Simulation summary

1. GaZr4PN2 in #187, O_N, 1-in-8 replacement: DFT (r2SCAN) unit-cell parameter a 3.347 Å, cell length c 12.94 Å, average distance from the impurity site to the 6 nearest atoms 2.333 Å, relative variation of the volume per atom -0.016 %
2. Al2InIr3 in #123, Ga_In, 1-in-4 replacement: hybrid DFT (HSE06) DOS within ~0.4 eV of E_F 0.176 states/eV per atom
3. Cd2SiF8 in C2/m: DFT (LDA) (remark: doubtful: it includes the strain energy of another functional's geometry) heat of formation -2.76 eV per atom
4. tantalum disilicide in #153, Sb_Ta, 1-in-9 replacement: DFT (r2SCAN) DOS within ~0.4 eV of E_F 0.290 states/eV per atom
5. AlRh2Nb in #123: PET-OMat-S (machine-learned potential) C44 112.2 GPa, Hill-averaged Poisson ratio 0.291, aggregate compressional wave velocity V_P 6.068 km/s, S-wave velocity of the polycrystalline material 3.293 km/s, elastic-constant Debye temperature T_D 446.0 K
6. TaTi8 in #139, (110) surface plane, thickness t = 12.2 Å: r2SCAN+D3(BJ) DOS within ~0.2 eV of E_F 1.872 states/eV per atom
7. Sr2PtZn in P21/m, (100) surface, 17.3 Å film: N12 calculated band gap E_g 0.00 eV
8. pentatitanium trisilicide in #193, vanadium substitutional on Ti (8-fold site), 1-in-30 replacement: HISS DOS within ~0.4 eV of E_F 0.370 states/eV per atom
9. GaInSc2N4 in #47, neutral Li_i, supercell of 32 atoms: hybrid DFT (HSE06) calculated widest DOS gap near the Fermi level E_F 1.316 eV, calculated ε(lowest unoccupied) − ε(highest occupied) 0.000 eV
10. SnHgSe in #156: DFT (PBEsol) mean atomic volume 26.4 Å³/atom
11. AgZrMg, (110)-cut slab, ~12 Å thick, indexed on the ordered crystal's axes, outermost Ag replaced by Cu: DFT (r2SCAN) calculated band gap E_g 0.00 eV
12. NiCo3Zr4Si4 in #6: DFT (r2SCAN) mean atomic volume 14.7 Å³/atom